When α-trimagnesium diantimonide (uniaxially strained by -2% along [11-20]) is calculated with WC, the calculated min. direct gap is 1.143 eV.